DFT results

| crystal | case | functional | remark | zirconium-91 principal hyperfine coupling (smallest in magnitude) [MHz] | A(⁹¹Zr) principal value (middle in magnitude) [MHz] | largest-magnitude principal value of the ⁹¹Zr hyperfine tensor [MHz] |
|---|---|---|---|---|---|---|
| monoclinic ZrO₂ | Al–F defect pair (Al_{Zr}–Fᵢ), charge -1, spin 1/2, about C1 symmetry, nucleus: Zr with 8 O at 2.05 to 2.36 Å, 2.23 Å from the atom with the most spin | DFT-HSE06 | this charge is never the stable one; the isotropic part is numerically unsure by about 3 MHz; the isotropic part lacks core polarization | 12.8 | 13.3 | 14.3 |